Crystal, Case, Method, Remark, Result
gaseous Al2Me6, name: trimethylaluminium dimer, G0W0@ωB97X-D3(BJ)//ωB97X-D3(BJ), -, "binding energy of occupied level 1 (counted from the highest, with levels of like energy grouped) 9.9 eV"
gaseous MoO2Cl2(NMe3), name: dichlorodioxo(trimethylamine)molybdenum, G0W0@ωB97X-D3(BJ)//ωB97X-D3(BJ), not checked against measurements, "binding energy of occupied level 1 (counted from the highest, with levels of like energy grouped) 10.7 eV; binding energy of occupied level 2 (counted from the highest, with levels of like energy grouped) 10.8 eV; binding energy of occupied level 3 (counted from the highest, with levels of like energy grouped) 11.1 eV; binding energy of occupied level 4 (counted from the highest, with levels of like energy grouped) 11.5 eV; binding energy of occupied level 5 (counted from the highest, with levels of like energy grouped) 11.7 eV; binding energy of occupied level 6 (counted from the highest, with levels of like energy grouped) 11.9 eV"